Computed values

When amorphous Si₀.₅La₀.₃₅Zr₀.₁₅O₁.₆₁₄N₀.₁₄ is calculated with r2SCAN with HSE06's shift (remark: a learned potential made the glass), the calculated E_g (Tauc) is 4.86 eV and the index of refraction at 633 nm is 1.878.
We ran r2SCAN with HSE06's shift on amorphous Sb40S48Te12 (remark: a learned potential made the glass; this method failed a lab check: Tauc gap, between like materials) and found that its calculated E_g (Tauc) is 1.35 eV.
We ran r2SCAN+rVV10 on amorphous Sb₁₅Te₄₉Se₃₆ (remark: a learned potential made the glass) and found that its volumetric mass density is 5.441 g/cm^3, its elastic modulus (E) is 19.2 GPa, its mean number of nearest neighbours is 2.37, its average bond length is 2.715 angstrom and its formation energy per atom is 0.0154 eV atom⁻¹.
When amorphous 75.8HfO₂–24.2Nb₂O₅ (mol%) is calculated with r2SCAN (remark: a learned potential made the glass), the static relative permittivity is 21.7.
When amorphous 52ZnO–21GeO₂–20WO₃–7SiO₂ (mol%) is calculated with r2SCAN with HSE06's shift (remark: a learned potential made the glass), the calculated E_g (Tauc) is 4.31 eV and the index of refraction at 633 nm is 1.859.
When amorphous Fe59B28Y13 is calculated with r2SCAN (remark: a learned potential made the glass), the volumetric mass density is 6.361 g/cm^3, the mean number of nearest neighbours is 11.4, the average bond length is 2.552 angstrom and the formation energy per atom is -0.0257 eV atom⁻¹.
We ran HSE06 on amorphous As₂₇Ge₁₈Si₁₀S₄₅ (remark: a learned potential made the glass) and found that its calculated bandgap without tail states is 2.30 eV.
We ran r2SCAN+rVV10 on amorphous 91.3SiO₂–8.7B₂O₃ (mol%) (remark: a learned potential made the glass) and found that its volumetric mass density is 2.142 g/cm^3, its elastic modulus (E) is 55.7 GPa, its mean coordination of the cations is 3.83, its average bond length is 1.587 angstrom and its formation energy per atom is -2.91 eV atom⁻¹.
When amorphous Sb₂₀Ge₁₇Te₃₆S₂₇ is calculated with r2SCAN with HSE06's shift (remark: a learned potential made the glass; this method failed a lab check: Tauc gap, between like materials), the calculated E_g (Tauc) is 0.984 eV.
When amorphous Al51Bi35La14 oxide is calculated with r2SCAN with HSE06's shift (remark: a learned potential made the glass), the calculated E_g (Tauc) is 3.78 eV and the index of refraction at 633 nm is 2.049.